DFT results

Crystal, Space group, Case, Theory, Remark, Result, observed
adsorbed CH3C on Si–Ti-terminated C54-TiSi2(131) (lattice constants ordered a < b < c), -, -, rev-vdW-DF2, -, nearest surface Si distance from adsorbate C 1.84 angstrom; nearest surface Ti distance from adsorbate C 2.05 angstrom; nearest surface Ti distance from adsorbate H 2.08 angstrom; internal C-C bond length of the adsorbate 1.49 angstrom; max. C-H bond length (adsorbate) 1.16 angstrom, -
"hexagonal SiC (4H, P6₃mc) containing 7.6×10²⁰ Bi atoms/cm³ in place of 1.56% of the Si atoms", -, "charge-neutral periodic doping, quasicubic site bonded to 4 carbon atoms, cell fixed to the undoped r2SCAN lattice, dopant site symmetry 3m, no spin-orbit interaction", HSE06 on r2SCAN geometries, "not checked against measurements; another form is close in energy, and other methods may prefer it; other states lie between the host-like edges", calculated dopant-induced band-gap change ΔE_g between host-derived band edges -0.016 eV; calculated minimum filled-to-empty band gap E_gap of the doped material across the Brillouin-zone sampling points 0.008 eV, -
gas-phase dissociative electron attachment e⁻ + Ru(CO)4(CNMe) → Ru(CO)3(CNMe)⁻ + CO, -, CNMe: methyl isocyanide, r2SCAN-D4//ωB97X-D3(BJ), not checked against measurements, thermodynamic threshold energy at 0 K -0.06 eV, -
gas-phase negative ion formation via e⁻ + MoOCl3 → MoOCl2 + Cl⁻, -, -, ωB97M-V//ωB97X-D3(BJ), not checked against measurements, thermodynamic threshold energy at 0 K -0.37 eV, -
gaseous CoCp(CNMe)⁺, -, "quartet, cation of: (cyclopentadienyl)(methyl isocyanide)cobalt", ωB97X-D3(BJ), -, center-to-ligand d_min(Co–C) 2.005 angstrom; longest centre–ligand distance r_max(Co–C) 2.250 angstrom; C–Co–Cg angle (Cg = Cp ring centroid) 144 deg, -
diamond cubic silicon, Fd-3m, Re_Si, DD-RSH-CAM, a charge may not be stable, most positive stable charge state 1 e, -
second transition state in the aqueous cleavage of the Ge-F bond of Ge(OH)3-F by HCl, -, "3 further explicit waters, etchant at 1 mol/L, its parts already together, associative path; at this point: Ge-F breaks and H transfer", ωB97M-V/SMD//B3LYP-D4, -, Wiberg bond index (WBI) for the Ge-F bond to the departing group 0.18; IAO partial charge of the central Ge 1.61 e; intrinsic atomic orbital (IAO) charge of the departing fluorine -0.61 e, -
hcp calcium, -, "monocrystalline with (11-20) top facet, current flow in the plane of that facet and normal to [0001], zero surface specularity", r2SCAN + a Boltzmann size-effect model, -, 295 K resistivity of a 5 nm-thick film 27.8 μΩ·cm; 295 K resistivity of a 10 nm-thick film 19.0 μΩ·cm; 295 K resistivity of a 20 nm-thick film 14.0 μΩ·cm, -
cubic cobalt monosilicide, P213, "(110) slab, outer planes as cut: Co/CoSi/Si/Si at depths of 0.0/0.7/1.2/1.6 Å", rev-vdW-DF2, not checked against measurements, vacuum work function 4.75 eV, CoSi (P213): work function 4.87 eV (polycrystal)
gas-phase reaction InCl2(OCH2CF3) → InCl2 + OCH2CF3, -, -, PBE0-D3(BJ), -, d(In-O) to the leaving ligand in the reactant 1.993 angstrom; total WMBO to the leaving ligand 0.68; relaxed force constant of the bond that breaks 267 N/m; Bader fragment charge of the leaving ligand before dissociation -0.63 e; electronic dissociation energy to frozen fragments 306 kJ/mol, -
OH-terminated amorphous HfO2 (6.7 OH nm⁻²), -, "reaction O-H* + AlMe3 → O-AlMe2* + CH4 (AlMe3 = trimethylaluminium), 1.19 nm² periodic slab, gas held at 10 Pa", transition-state theory on HSE06-D3(BJ)//r2SCAN+rVV10, r2SCAN+rVV10 missed its lab check on sticking probabilities; one patch of a glass that a learned potential made, Arrhenius activation energy of the reaction from the adsorbed state at 250 °C 0.38 eV; log10[k(250 °C)/s⁻¹] for the adsorbed precursor state reacting 9.5; log10 of the reverse rate constant in s⁻¹ at 250 °C -8.2; log10 of the reactive uptake coefficient at 250 °C 0.0, -
"missing O atom with 2 H atoms added, near the boundary of amorphous Al2O3 on amorphous SiO2", -, "within non-crystalline Al2O3, 2.1 Å from interface no. 1", HISS, one site in one model; a metastable level in HSE06; the same calculation in HSE06 missed its lab check, "ε(+2/+1) − E_VBM, a-Al2O3 5.27 eV; ε(+1/0) − E_VBM, a-Al2O3 2.29 eV", -